First-principles data

With PBEsol+D3(BJ), we obtain for triclinic Ge₂PbSiN₄O₂ (P1, triclinic) a volume of 13.9 Å3/atom. With PBEsol, we obtain for the (0001) surface plane of corundum-type gallia (4.5 Å film) an ionization potential (IP) of 6.21 eV. With PBEsol, we obtain for the (010) surface plane of monoclinic discandium trisulfide (C2/m, monoclinic) (16.4 Å film) an average nearest-neighbor distance ⟨d_NN⟩ of 2.503 Å, a slab thickness between the outermost nuclei of 14.60 Å and a minimum interatomic distance of 2.427 Å. With PBEsol, we obtain for the (010) surface plane of monoclinic Al₄P₃As (Cm, monoclinic) (3.9 Å film) a surface energy per unit area of 0.77 J/m^2.